DFT results

We ran DFT-PBE on Sr2RuNbO6 [P4/mmm] and found that its enthalpy of formation is -2.41 eV atom⁻¹.
We ran PBEsol+D3(BJ)-ATM on PtHfSSe3 [P3m1, no. 156] and found that its enthalpy of formation is -0.93 eV atom⁻¹.
We ran LAK on InB3O6 [C2, no. 5] (remark: doubtful: it includes the strain energy of another functional's geometry) and found that its enthalpy of formation is -2.44 eV atom⁻¹.
We ran SevenNet-0 (machine-learned potential) on RuFe [Pm-3m] and found that its enthalpy of formation is 0.05 eV atom⁻¹.
When TaSi4C5 [R3m, no. 160] is calculated with PET-OMat-S (machine-learned potential), the enthalpy of formation is -0.11 eV atom⁻¹.
We ran PET-OMAD-S (machine-learned potential) on delta′-NbN [P63/mmc, no. 194] and found that its enthalpy of formation is -1.34 eV atom⁻¹. In the lab, NbN (ε, hexagonal, P63/mmc) shows a formation enthalpy of -234 kJ/mol, or -1.21 eV/atom.
We ran DFT-PBEsol on SnSiO4 [Pmn21, no. 31] and found that its enthalpy of formation is -2.16 eV atom⁻¹.
When VTa3O10 [Pm, no. 6] is calculated with DFT-PBEsol, the enthalpy of formation is -2.74 eV atom⁻¹.
When CuNi [P-6m2, no. 187] is calculated with DFT-PBEsol, the enthalpy of formation is 0.02 eV atom⁻¹.
When BaSrRu2O6 [Amm2] is calculated with DFT-PBE, the enthalpy of formation is -1.73 eV atom⁻¹.
We ran PET-MAD-S 1.6 (machine-learned potential) on ZnSrF4 [Cmc21, no. 36] and found that its enthalpy of formation is -3.43 eV atom⁻¹.
When WNbMo2 [C2/m] is calculated with PET-OMat-S (machine-learned potential), the enthalpy of formation is -0.06 eV atom⁻¹.
When Hf2Ca2GeCl5 [Immm, no. 71] is calculated with DFT-PBEsol, the enthalpy of formation is -1.56 eV atom⁻¹.
We ran DFT (r2SCAN) on Sn2SSe [Pmn21] (remark: doubtful: it includes the strain energy of another functional's geometry) and found that its enthalpy of formation is -0.46 eV atom⁻¹.
We ran MACE-MPA-0 (machine-learned potential) on NbTi2N3 [Cmmm, no. 65] and found that its enthalpy of formation is -1.50 eV atom⁻¹.
When CrHfCN [R3m] is calculated with DFT-PBE (remark: not the ground state), the enthalpy of formation is -0.88 eV atom⁻¹.